DFT results

## Au5BiCu4 in P3m1
hybrid DFT (HSE06) results
average DOS within approximately ±0.2 eV of the Fermi level: 0.281 states/eV per atom

## Ca3OZn in Pm-3m, (110)-plane biaxial strain: -2%
HISS results
average DOS within approximately ±0.2 eV of the Fermi level: 0.409 states/eV per atom
strain energy: 5.348 meV per atom
mean in-plane stress (negative in compression): -2.105 GPa

## CoMnSe2 in P-4m2
r2SCAN+rVV10 results
remark: doubtful: it relaxed to a cell whose proportions differ from the given one's by over 8%
average DOS within approximately ±0.2 eV of the Fermi level: 0.670 states/eV per atom
mean carrier speed at the Fermi energy: 2.447 10⁵ m/s
spin polarization near the Fermi level: -8.02 %
largest atomic spin magnetic moment: 4.234 μB

## FeIr3 in P63/mmc, at the lattice parameters of WIr3
DFT (r2SCAN) results
average DOS within approximately ±0.2 eV of the Fermi level: 1.029 states/eV per atom
spin polarization near the Fermi level: 47.57 %
largest atomic spin magnetic moment: 3.243 μB

## ε-Co3N, non-spin-polarized
DFT (LDA) results
average DOS within approximately ±0.2 eV of the Fermi level: 1.702 states/eV per atom

## NiAuIn in Imma, +1.6% uniaxial strain along [010]
MS-B86bl results
average DOS within approximately ±0.2 eV of the Fermi level: 0.449 states/eV per atom

## ψ-Au3In2
r2SCAN+SOC results
average DOS within approximately ±0.2 eV of the Fermi level: 0.259 states/eV per atom

## Ru3Ti5 in P4/mmm
r2SCAN-L results
average DOS within approximately ±0.2 eV of the Fermi level: 0.728 states/eV per atom

## Ge2NiRuSc in I-4m2
OFR2 results
average DOS within approximately ±0.2 eV of the Fermi level: 0.498 states/eV per atom

## ordered In0.75Al0.25P in R-3m
DFT-PBEsol results
remark: doubtful
average DOS within approximately ±0.2 eV of the Fermi level: 0.470 states/eV per atom

## PPd5Sn in P4/mmm
LAK results
average DOS within approximately ±0.2 eV of the Fermi level: 0.468 states/eV per atom

## Fe4Ni3 in I4/mmm
SCAN+rVV10 results
average DOS within approximately ±0.2 eV of the Fermi level: 0.728 states/eV per atom
spin polarization near the Fermi level: -63.77 %
largest atomic spin magnetic moment: 2.848 μB